DFT results

formula, symmetry, case, theory, result
As, C2/m, -, DFT (r2SCAN), mean density of states in a window of roughly ±0.4 eV centred on EF 0.399 states/eV per atom
Ga2YZn, "P4/mmm, no. 123", "neutral Zn antisite on the Y site (Zn_{Y}), 32-atom supercell", LDA (VWN), mean density of states in a window of roughly ±0.4 eV centred on EF 0.418 states/eV per atom
B2FeMn, "Amm2, no. 38", "neutral Fe antisite on the Mn site (Fe_{Mn}), 24-atom supercell", DFT (PBEsol), mean density of states in a window of roughly ±0.4 eV centred on EF 0.636 states/eV per atom; spin polarization near the Fermi level -27.52 %; total spin magnetic moment of the cell 17.47 Bohr magnetons; largest on-site spin moment 1.689 Bohr magnetons
S8SrW6, "R-3, no. 148", -, DFT (PBEsol), mean density of states in a window of roughly ±0.4 eV centred on EF 0.520 states/eV per atom